[DFT-PBE] Ti3Cr3Al2C4 [No. 156], Nb on the Ti site (site 3 of 3), x_Nb = 11.1%: average DOS within approximately ±0.4 eV of the Fermi level = 0.629 states/eV per atom, spin polarisation near the Fermi level = 27.67 %, total spin magnetic moment of the cell = 9.565 Bohr magnetons, maximum spin magnetic moment on a single atom = 1.501 Bohr magnetons
[WC] Ni6AlSi [No. 123] (remark: doubtful): average DOS within approximately ±0.4 eV of the Fermi level = 0.735 states/eV per atom, spin polarisation near the Fermi level = -19.47 %
[DFT-PBEsol] ZrGa2-type TiAl2, neutral Ti vacancy, 36-site supercell: average DOS within approximately ±0.4 eV of the Fermi level = 0.511 states/eV per atom
[DFT (r2SCAN)] Hf7ZrCN7 [No. 1]: average DOS within approximately ±0.4 eV of the Fermi level = 0.221 states/eV per atom
[DFT (LDA)] D0a Cu3Al, neutral Al vacancy, 32-site supercell: average DOS within approximately ±0.4 eV of the Fermi level = 0.306 states/eV per atom
[rev-vdW-DF2] SnHgSeTe [No. 6], biaxial ε_∥ = -1.6% on (100) ≡ {100}_tet (remark: doubtful): average DOS within approximately ±0.4 eV of the Fermi level = 0.374 states/eV per atom
[DFT (LDA)] HfTa2C3 [P-3m1]: average DOS within approximately ±0.4 eV of the Fermi level = 0.288 states/eV per atom
[DFT (LDA)] body-centered tetragonal In: average DOS within approximately ±0.4 eV of the Fermi level = 0.454 states/eV per atom
[DFT (LDA)] ordered Ti0.5Zr0.5N [No. 123], neutral Ti vacancy, 32-site supercell: average DOS within approximately ±0.4 eV of the Fermi level = 0.408 states/eV per atom
[DFT-PBEsol] HfZr2AlC4 [No. 47]: average DOS within approximately ±0.4 eV of the Fermi level = 0.362 states/eV per atom
[DFT-PBE] Co7Cu3 [Amm2], Ni substituting for Co (site 6 of 7), 7.14% Ni: average DOS within approximately ±0.4 eV of the Fermi level = 0.891 states/eV per atom, spin polarisation near the Fermi level = -60.94 %, total spin magnetic moment of the cell = 21.4 Bohr magnetons, maximum spin magnetic moment on a single atom = 1.629 Bohr magnetons
[DFT-PBEsol] PtCuAl4 [No. 67]: average DOS within approximately ±0.4 eV of the Fermi level = 0.396 states/eV per atom
[DFT-PBEsol] Zr2Ti2VN5 [No. 44]: average DOS within approximately ±0.4 eV of the Fermi level = 0.507 states/eV per atom, spin polarisation near the Fermi level = 6.55 %, maximum spin magnetic moment on a single atom = 0.328 Bohr magnetons
[DFT-PBE] TaRuN [No. 129], C on the N site, 1 out of 8: average DOS within approximately ±0.4 eV of the Fermi level = 0.649 states/eV per atom
[DFT-PBEsol] Rh: average DOS within approximately ±0.4 eV of the Fermi level = 1.348 states/eV per atom, shear modulus (VRH average) = 174.5 GPa, polycrystalline Young's modulus (Hill) = 437.8 GPa, C11 = 473.1 GPa, C12 = 209.0 GPa, C44 = 210.4 GPa; vs experimental value: shear modulus 147.1 GPa (fcc), Young's modulus 380 GPa (fcc, sample of hardness 135 HB), C11 413 GPa (single crystal), C12 194 GPa (single crystal), C44 184 GPa (single crystal)
[DFT-PBE] Ta3CN2 [No. 187], Nb on the Ta site (next to 6 N), 1 out of 12: average DOS within approximately ±0.4 eV of the Fermi level = 0.402 states/eV per atom
[DFT-PBEsol] TiNbW2S4Se4 [P-6m2], Sb substituting for Se (site 1 of 2), 25% Sb: average DOS within approximately ±0.4 eV of the Fermi level = 0.525 states/eV per atom
[DFT (r2SCAN)] Zr4WC5 [R-3m], Ta substituting for Zr (site 1 of 2), 1 in 16: average DOS within approximately ±0.4 eV of the Fermi level = 0.197 states/eV per atom
[DFT (r2SCAN)] TiNbO4 [No. 44], N on the O site (next to 2 Nb and 1 Ti), x_N = 6.25% (remark: doubtful): average DOS within approximately ±0.4 eV of the Fermi level = 0.409 states/eV per atom
[DFT (r2SCAN)] Y3Pd4 [No. 148], neutral Y-on-Pd antisite defect (site 2 of 3), 28-site supercell: average DOS within approximately ±0.4 eV of the Fermi level = 0.551 states/eV per atom
[DFT-PBE] CuAu7 [No. 225], neutral N interstitial, 32-site supercell: average DOS within approximately ±0.4 eV of the Fermi level = 0.351 states/eV per atom
[DFT-PBEsol] TaSiC2 [No. 156], As on the C site (site 5 of 6), 1 out of 18: average DOS within approximately ±0.4 eV of the Fermi level = 0.330 states/eV per atom
[DFT-PBE] Ru3Ga [No. 194], neutral Ga-on-Ru antisite defect, 24-site supercell: average DOS within approximately ±0.4 eV of the Fermi level = 1.260 states/eV per atom
[DFT-PBE] TiVO4 [No. 65], neutral Ti-on-vanadium antisite defect, in-plane biaxial strain of +1%, (001)-oriented ({001} in the tetragonal setting), supercell size 24 atoms: average DOS within approximately ±0.4 eV of the Fermi level = 0.333 states/eV per atom, spin polarisation near the Fermi level = 89.27 %, total spin magnetic moment of the cell = 2.999 Bohr magnetons, maximum spin magnetic moment on a single atom = 1.131 Bohr magnetons
[DFT (LDA)] Si2CGe [No. 6], neutral C vacancy (site 2 of 3), 24-site supercell: average DOS within approximately ±0.4 eV of the Fermi level = 0.195 states/eV per atom
[DFT-PBE] CoAl3 [No. 221], Pb on the Al site, 1 out of 24: average DOS within approximately ±0.4 eV of the Fermi level = 0.465 states/eV per atom
[DFT-PBEsol] Hf8C5 [No. 166], neutral C vacancy (site 1 of 3), 26-site supercell: average DOS within approximately ±0.4 eV of the Fermi level = 0.501 states/eV per atom
[DFT-PBEsol] fcc Ir [Fm-3m], Cu substituting for Ir, 1 in 27: average DOS within approximately ±0.4 eV of the Fermi level = 0.960 states/eV per atom
[DFT-PBEsol] Ta2NbCr3N6 [No. 157]: average DOS within approximately ±0.4 eV of the Fermi level = 0.561 states/eV per atom, spin polarisation near the Fermi level = -10.54 %, maximum spin magnetic moment on a single atom = 1.135 Bohr magnetons, alloy formation enthalpy from the P3m1 parent compounds NbCrN2 and TaCrN2 = -1.427 meV atom⁻¹
[DFT-PBEsol] Hf6C5N [C2/m]: average DOS within approximately ±0.4 eV of the Fermi level = 0.147 states/eV per atom
[GFN1-xTB (tight binding)] TiMoS4 [P-6m2], Sc substituting for Mo, 1 in 4 (remark: doubtful: it relaxed to a cell whose proportions differ from the given one's by over 8%): average DOS within approximately ±0.4 eV of the Fermi level = 0.726 states/eV per atom
[DFT-PBEsol] LaSc7 [No. 187]: average DOS within approximately ±0.4 eV of the Fermi level = 1.648 states/eV per atom, shear modulus (VRH average) = 27.62 GPa, polycrystalline Young's modulus (Hill) = 70.00 GPa, highest Γ-point phonon frequency of the simulation cell = 206.6 cm^-1, VRH Poisson's ratio = 0.267, longitudinal wave velocity of the polycrystalline aggregate = 4.791 km s⁻¹